{"formula": "tetragonal MnAu2", "sg": "I4/mmm, tetragonal", "xc": "GGA-PBEsol", "formation energy per atom [eV atom⁻¹]": -0.1}
{"formula": "rhombohedral MgAl2S4", "sg": "R-3m, rhombohedral", "xc": "r2SCAN+D3(BJ)", "formation energy per atom [eV atom⁻¹]": -1.4}
{"formula": "rhombohedral Ti2GaC", "sg": "R3m, rhombohedral", "xc": "LDA", "remark": "doubtful: it includes the strain energy of another functional's geometry", "formation energy per atom [eV atom⁻¹]": -0.8}
{"formula": "tetragonal NaSr2NSe", "sg": "P4/mmm, tetragonal", "xc": "GGA-PBEsol", "formation energy per atom [eV atom⁻¹]": -1.0}
{"formula": "tetragonal ScPd5Si", "sg": "P4/mmm, tetragonal", "xc": "rSCAN", "remark": "doubtful: it includes the strain energy of another functional's geometry", "formation energy per atom [eV atom⁻¹]": -0.8}
{"formula": "hexagonal Rh3Sn", "sg": "P6_3/mmc, hexagonal", "xc": "rSCAN", "formation energy per atom [eV atom⁻¹]": -0.3}
{"formula": "monoclinic WNiSi2", "sg": "Cm, monoclinic", "xc": "HSE", "remark": "doubtful: it includes the strain energy of another functional's geometry", "formation energy per atom [eV atom⁻¹]": -0.2}
{"formula": "cubic Mg3GeN", "sg": "Pm-3m, cubic", "xc": "GGA-PBEsol", "formation energy per atom [eV atom⁻¹]": -0.5}
{"formula": "tetragonal FePtP", "sg": "P4/nmm, tetragonal", "xc": "RPA@PBEsol", "remark": "doubtful: it includes the strain energy of another functional's geometry", "formation energy per atom [eV atom⁻¹]": -0.3}
{"formula": "Nb2MoIn9", "sg": "Fmmm", "xc": "GGA-PBEsol", "formation energy per atom [eV atom⁻¹]": 0.1}
{"formula": "rhombohedral Ti2SbS", "sg": "R3m, rhombohedral", "xc": "r²SCAN", "formation energy per atom [eV atom⁻¹]": -1.0}
{"formula": "cubic ScCu4In", "sg": "F-43m, cubic", "xc": "GGA-PBEsol", "formation energy per atom [eV atom⁻¹]": -0.3}
{"formula": "Hf5Ga2C3", "sg": "R-3m", "xc": "r²SCAN", "formation energy per atom [eV atom⁻¹]": -0.9}
{"formula": "Rb2GeF2Cl4", "sg": "I4/mmm", "xc": "GGA-PBEsol", "formation energy per atom [eV atom⁻¹]": -1.9}
{"formula": "tetragonal AgY2", "sg": "P4/mmm, tetragonal", "xc": "LDA", "formation energy per atom [eV atom⁻¹]": -0.2}
{"formula": "rhombohedral ScAl2CNO", "sg": "R-3m, rhombohedral", "xc": "GGA-PBEsol", "formation energy per atom [eV atom⁻¹]": -1.7}
{"formula": "CsRbLi2Se2", "sg": "P4mm", "xc": "r²SCAN", "formation energy per atom [eV atom⁻¹]": -1.4}
{"formula": "BaAg3Ga", "sg": "I4mm", "xc": "HSE", "remark": "doubtful: it includes the strain energy of another functional's geometry", "formation energy per atom [eV atom⁻¹]": -0.2}
{"formula": "triclinic AuInTeSe", "sg": "P1, triclinic", "xc": "r²SCAN", "formation energy per atom [eV atom⁻¹]": -0.3}
{"formula": "orthorhombic Ca4Ag3AuSb4", "sg": "Imm2, orthorhombic", "xc": "GGA-PBEsol", "formation energy per atom [eV atom⁻¹]": -0.7}
{"formula": "CuPdNi2Ge2", "sg": "P4mm", "xc": "GGA-PBEsol", "formation energy per atom [eV atom⁻¹]": -0.3}
{"formula": "trigonal Zr2TaC3", "sg": "P-3m1, trigonal", "xc": "HSE", "formation energy per atom [eV atom⁻¹]": -1.0}
{"formula": "hexagonal Pt5Al", "sg": "P-62m, hexagonal", "xc": "HSE", "formation energy per atom [eV atom⁻¹]": -0.5}
{"formula": "monoclinic RbCsTl2BrCl3", "sg": "Pm, monoclinic", "xc": "LAK", "remark": "doubtful: it includes the strain energy of another functional's geometry", "formation energy per atom [eV atom⁻¹]": -1.8}
{"formula": "orthorhombic Ta3Pt4Cu", "sg": "Pmmm, orthorhombic", "xc": "r²SCAN", "formation energy per atom [eV atom⁻¹]": -0.5}
{"formula": "tetragonal Ir2Rh3Al5", "sg": "P4/mmm, tetragonal", "xc": "optB86b-vdW", "remark": "doubtful: it includes the strain energy of another functional's geometry", "formation energy per atom [eV atom⁻¹]": -1.0}
{"formula": "monoclinic Na4Zr2Se3S3", "sg": "Cm, monoclinic", "xc": "HSE", "formation energy per atom [eV atom⁻¹]": -1.5}
{"formula": "rhombohedral MgGeO3", "sg": "R32, rhombohedral", "xc": "r²SCAN", "formation energy per atom [eV atom⁻¹]": -2.3, "measured": "MgGeO3 (phase not stated): formation enthalpy -2.5046 eV/atom (298 K)"}
{"formula": "rhombohedral LuGaSe2", "sg": "R-3m, rhombohedral", "xc": "WC", "formation energy per atom [eV atom⁻¹]": -1.3}
{"formula": "tetragonal BaMg2AuZn", "sg": "I4mm, tetragonal", "xc": "GGA-PBEsol", "formation energy per atom [eV atom⁻¹]": -0.4}
{"formula": "Sr2ScNbO6", "sg": "Fm-3m", "xc": "rev-vdW-DF2", "remark": "doubtful: it includes the strain energy of another functional's geometry", "formation energy per atom [eV atom⁻¹]": -3.4}
{"formula": "WGeO4", "sg": "I41md", "xc": "GGA-PBEsol", "formation energy per atom [eV atom⁻¹]": -1.8}